W [Im-3m], slip by [001] on (110) by PBEsol on r²SCAN geometries (remark: not checked against measurements) → unstable stacking fault energy (relaxed only along the normal) 3465 mJ/m²
gas-phase dissociative electron attachment e⁻ + InCl2(OPh) → InCl(OPh) + Cl⁻ by ωB97M-V//ωB97X-D3(BJ) (remark: not checked against measurements) → thermochemical threshold energy at 0 K 0.11 eV
α-Al2O3 [R-3c, #167], Ge–vacancy defect pair (Ge_Al–Vac_O), charge 0, spin 1/2, about C1 symmetry, nucleus: O with 3 Al at 1.84 to 1.97 Å and 1 Ge at 1.95 Å, 1.95 Å from the atom with the most spin by HSE06 (remark: the sign means little, as η is near 1) → quadrupole coupling eQVzz/h of ¹⁷O 2.31 MHz, field-gradient asymmetry η 0.94
a free-standing (101) film of 6 cation layers cut from tetragonal (P42/nmc) ZrO2, indexed on a 3.6 × 3.6 × 5.2 Å cell, bare by r²SCAN+rVV10 (remark: not checked against measurements) → surface energy (mean of both faces) 1.46 J/m², energy relative to the bulk monoclinic (P21/c) phase 406.8 meV per cation, energy of the crystal that it was cut from relative to the bulk monoclinic (P21/c) phase 60.9 meV per cation, magnitude of the difference between its faces' vacuum levels 0.00 eV
the reaction Ti(HCl)NCl* → TiNCl* + HCl* on N/Ti-terminated TiN(100) by r²SCAN+rVV10//rev-vdW-DF2 (remark: the same calculation in rev-vdW-DF2 missed its lab check; freeing the products takes more than this barrier; a reactant or product has no intact minimum; the top lies below the separated reactants or products) → activation barrier from the adsorbed reactant -0.01 eV
Fe–Hg pair (neutral atoms, isolated), lowest-energy electronic solution found, vs. two non-interacting atoms by scalar-relativistic r²SCAN (remark: not checked against measurements) → interaction energy (0.35 Å apart) 7472.9 eV, interaction energy (0.4 Å apart) 5077.1 eV, interaction energy (0.45 Å apart) 3574.9 eV, interaction energy (0.5 Å apart) 2584.9 eV, interaction energy (0.6 Å apart) 1393.1 eV, interaction energy (0.7 Å apart) 769.9 eV
absorbed moisture (a single H2O, molecular or as two -OH groups) in low-density amorphous InGaZnO4 at 5.53 g/cc, at a site beside a void where it rests at charge 0 as two hydroxyls, with O bonded to Ga at 1.97 Å, In at 2.15 Å, and O bonded to Ga at 1.93 Å, In at 2.16 Å by HISS (remark: a learned potential made the glass; not checked against measurements, and a related check on crystals missed; one site in one model) → energy as two hydroxyls less that as the whole molecule -0.11 eV
the gas-phase ion-pair formation e⁻ + SeO2Cl2 → SeO2Cl⁺ (rearranged) + Cl⁻ + e⁻ by CCSD(T)//ωB97X-D3(BJ) (remark: not checked against measurements) → thermochemical threshold energy at 0 K 8.15 eV
beta-Ga2O3, Ge–vacancy defect pair (Ge_Ga–Vac_Ga), charge 0, spin 1, on the Ga site with 4 O at a mean 1.84 Å and the Ga site with 4 O at a mean 1.84 Å, about C2h symmetry, nucleus: Ge with 6 O at 1.90 to 1.93 Å, part of the defect, 3.72 Å from the atom with the most spin by r²SCAN on HSE06 geometries (remark: the isotropic part lacks core polarization) → isotropic ⁷³Ge hyperfine coupling a 0.58 MHz, axial ⁷³Ge hyperfine coupling b (A∥ = a + 2b) -0.06 MHz
reaction (Cp)* → cyclo[CCHCHCHCH]* + H* on Ru/Si-terminated CsCl-type RuSi(110) by harmonic transition-state theory on r²SCAN+rVV10//rev-vdW-DF2 (remark: the same calculation in rev-vdW-DF2 missed its lab check on barriers; the barrier may be too low, as DFT didn't follow the whole path) → log10 of the forward rate constant in s⁻¹ (200 °C) 2.9, log10 of the forward rate constant in s⁻¹ (300 °C) 4.9, log10 of the forward rate constant in s⁻¹ (400 °C) 6.2, log10 of the backward rate constant in s⁻¹ (300 °C, per site at unit coverages) 5.8
SiF4 over Ir(111) partly covered by a (2×2) O adlayer of one-quarter monolayer in fcc threefold hollows, molecular adsorption, coverage 0.98 nm⁻² by r²SCAN+rVV10 → shortest nonbonded distance from adsorbate F to surface Ir 2.88 Å, largest change in Si-F bond length on adsorption 0.011 Å
gas-phase reaction Zn(OiPr)2 → Zn(OH)(OiPr) + propene by r²SCAN-D4//PBE0-D3(BJ) (remark: not checked against measurements) → activation enthalpy at 298 K (one step) 232.2 kJ/mol
amorphous In-Ga-Zn oxide (In:Ga:Zn = 10:1:1), In atom (bonded to 6 O; 3.70 Å from the defect) at interstitial H (charge -1; as a hydroxyl; nearest metals Zn at 2.5 Å, In at 2.6 Å, In at 2.7 Å, In at 3.4 Å and In at 3.6 Å) by r²SCAN (remark: not checked against measurements; a learned potential made the glass; it may ionize in a larger cell; metals trap two of the electrons, and in HSE06 such forms are almost never as stable as charge +1; includes a lasting rearrangement of the glass; without the cell's charged background, about 0.2 eV higher per unit of positive charge; with the core hole its sign may differ) → initial-state In 1s binding-energy shift (relative to its element's mean in the defect-free film) -0.26 eV, initial-state In 1s binding-energy shift (relative to the same atom without the defect) -0.12 eV
gaseous Ga(vinyl), name: vinylgallium by ωB97M-V//ωB97X-D3(BJ) (remark: more diffuse functions might bind the anion more; the ion is at best metastable) → Ga 4p share of the extra electron's orbital in the relaxed anion 84 %, C 2p share of the extra electron's orbital in the relaxed anion 15 %, root-mean-square radius of the extra electron's orbital in the relaxed anion 2.7 Å
Ru3LaSi2 [P6/mmm, #191], cell and coordinates from the r²SCAN meta-GGA by LAK + Boltzmann transport with a constant mean free path (remark: not checked against measurements) → transverse orbital magnetoresistance Δρ/ρ (averaged over three axes, with field times mean free path at 100 T nm) 0.90 %, transverse orbital magnetoresistance Δρ/ρ (averaged over three axes, with field times mean free path at 1000 T nm) 38 %, longitudinal orbital magnetoresistance Δρ/ρ (averaged over three axes, with field times mean free path at 100 T nm) 0.21 %, longitudinal orbital magnetoresistance Δρ/ρ (averaged over three axes, with field times mean free path at 1000 T nm) 7.7 %
hydrogenated amorphous silicon nitride (SiN:H) with 20% H (modelled as Si44N62H26), reaction Si-H + HF → Si-F + H2 of one molecule with one Si-H bond, at one 1.49 Å bond picked as typical, with the attacked Si bonded to 1 H and 3 N, and the leaving H to 1 Si, at the transition state by r²SCAN+rVV10 (remark: the glass is a bond-switching model) → imaginary wavenumber with the rest of the glass held still 762 cm-1, distance from the attacked Si to the leaving H 1.78 Å, distance from the attacked Si to the molecule's F 2.08 Å, distance from the molecule's F to the transferred H 1.31 Å, distance from the leaving H to the transferred H 0.89 Å